Compound; Space group; Method; Volume per atom [Å³ per atom]
NiOsF6; R-3; r2SCAN+U; 12.3